First-principles data

NaCd2 intermetallic in P6/mmm, hexagonal, (0001)-oriented surface; PBEsol; surface energy 0.43 J m⁻²
cubic GeTe in Fm-3m, cubic; rev-vdW-DF2; mass density 6.16 g/cm3; decomposition energy ΔEd (compound minus competing phases) 15 meV atom⁻¹ [lab value: density 5.97 g/cm³ (NaCl type, solid at the melting point)]
Zn3SeS2 in Cc, monoclinic; HSE06; calculated min. direct gap 2.99 eV
K2MgSnTe4 (potassium magnesium tin telluride) in I-42m, tetragonal; a calculation of effective masses (r2SCAN on HSE06's structure, without spin-orbit coupling); vertical energy spacing from the valence band edge to the next band below 0.36 eV